Within r2SCAN+SOC, a neutral Ca antisite on the Au site (Ca_Au) in CaMg₂Au₂ (space group #123) (30-site supercell) is found to have a near-Fermi-level density of states (DOS, window half-width ≈ 0.4 eV) of 0.448 states/eV per atom. Within PBEsol, a (100) slab of Ba₃Sr (space group #12) (d_slab = 9.2 Å) is found to have a workfunction of 2.43 eV. The (11-20) surface of LaScSe2 (space group R-3m) (7.9 Å film) was studied in PET-MAD-S 1.6 (machine-learned potential), where its specific surface energy equals 0.99 J/m². Within HSE06, a neutral Mg monovacancy (V_Mg) in Mg₂BiO₄ (space group #141) (28-site supercell) (remark: doubtful: the run may have ended in a false, metastable or unconverged electronic or spin state) is found to have a near-Fermi-level density of states (DOS, window half-width ≈ 0.4 eV) of 0.131 states/eV per atom. Within r²SCAN, NaLi₃H₁₂Si₈O₂₄ (space group #1) is found to have a highest phonon frequency at q = 0 for the cell used in the calculation of 3642 1/cm and an energy relative to the composition-weighted average of NaH₃Si₂O₆ and LiH₃Si₂O₆ in their Fdd2 forms of 0.482 meV per atom. Within r²SCAN, Cd4ZnO5 (space group R3m) is found to have a lowest ω_opt(Γ) (< 0 if imaginary) of 26.26 1/cm. Within EV93, a (010) slab of MgSbSe₂I (space group #12) (d_slab = 8.1 Å) is found to have an EA of 3.55 eV. Within r2SCAN+SOC, the (110) surface of La3Ag2Zn (space group P4/mmm) (7.9 Å film) is found to have a theoretical band gap Eg of 0.00 eV. Hf₃Ti₂Ge₃ (space group #193) was studied in GAM, where its near-Fermi-level density of states (DOS, window half-width ≈ 0.4 eV) equals 0.580 states/eV per atom. PdTeI (space group #131) was studied in PBEsol+DMFT, where its largest lasting magnetic moment of any d shell in the paramagnetic regime equals 0.018 Bohr magnetons and its highest instantaneous on-site magnetic moment of the d electrons equals 0.763 Bohr magnetons. Al substituting for Cd (site 4 of 4) in Cd4ZnS4Te (space group R3m) (1 in 16) was studied in SevenNet-l3i5 (machine-learned potential), where its substitution energy E_sub equals -0.81 eV. An atomically thin sheet of Pt₃S₂Te₃Se was studied in AM05 (remark: doubtful), where its VBM depth below vacuum equals 5.00 eV. Within r2SCANh, a F-on-O substitution (F_O) (site 7 of 8) in SiO₂ (space group #1) (substitution level 1/16) is found to have a theoretical HOMO-LUMO energy gap ΔEHL of 3.275 eV, a net magnetic moment of the simulation cell (spin only) of 1 Bohr magnetons and a largest single-site spin moment (m_max) of 0.307 Bohr magnetons. N substituting for S (site 1 of 2) in YCuS2 (space group P212121) (1 in 16) was studied in r²SCAN (remark: doubtful: the moment doesn't fit the electron count, so bands are partly filled on this k-mesh), where its net magnetic moment of the simulation cell (spin only) equals 0.720 Bohr magnetons and its largest single-site spin moment (m_max) equals 0.127 Bohr magnetons. A neutral Al monovacancy (V_Al) in Ba₃AlN₃ (space group #176) (42-site supercell) was studied in r2SCAN+D4, where its net magnetic moment of the simulation cell (spin only) equals 3 Bohr magnetons and its largest single-site spin moment (m_max) equals 0.804 Bohr magnetons. Within r²SCAN, a neutral Co vacancy (site 4 of 7) in Ir5Co7 (space group Pmm2) (48-atom cell) is found to have an average outward relaxation of the first-neighbor shell around the defect of -0.026 Å and a maximum displacement of a host atom from its unrelaxed position of 0.115 Å. Within r²SCAN, Hf₂PSe₂ (space group #166) is found to have a near-Fermi-level density of states (DOS, window half-width ≈ 0.4 eV) of 0.278 states/eV per atom. SrCo₂O₃ (space group #65) was studied in r2SCAN+rVV10, where its cell volume per atom equals 12.8 Å³ per atom. Within r²SCAN, the (100) surface of Rh2CoSe6 (space group C2/m) (9.1 Å film) is found to have a near-Fermi-level density of states (DOS, window half-width ≈ 0.2 eV) of 0.637 states/eV per atom. A (10-10)-oriented film of Sr₆RhSb₂ (thickness ≈ 8 Å, indices referred to the ordered cell, Na substituted for the outermost Sr) was studied in HISS+SOC, where its near-Fermi-level density of states (DOS, window half-width ≈ 0.2 eV) equals 0.270 states/eV per atom. Within r2SCAN+D3(BJ), the (110) surface of Ca3Mg4Sc (space group P4/mmm) (13.4 Å film) is found to have a near-Fermi-level density of states (DOS, window half-width ≈ 0.2 eV) of 0.896 states/eV per atom. A neutral Al monovacancy (V_Al) (site 1 of 3) in Ti₄TaAl₅ (space group #10) (30-site supercell) was studied in r²SCAN, where its near-Fermi-level density of states (DOS, window half-width ≈ 0.4 eV) equals 0.760 states/eV per atom. A vanadium-on-Hf substitution in HfZrTa₄ (space group #216) (substitution level 1/4) was studied in r²SCAN, where its near-Fermi-level density of states (DOS, window half-width ≈ 0.4 eV) equals 1.509 states/eV per atom, its spin polarization around the Fermi energy equals -21.53 %, its net magnetic moment of the simulation cell (spin only) equals 7.754 Bohr magnetons and its largest single-site spin moment (m_max) equals 2.522 Bohr magnetons. Within r2SCAN+SOC, a (100) slab of Nb₂VSi₂ (space group #127) (d_slab = 13.0 Å) is found to have a near-Fermi-level density of states (DOS, window half-width ≈ 0.2 eV) of 0.627 states/eV per atom.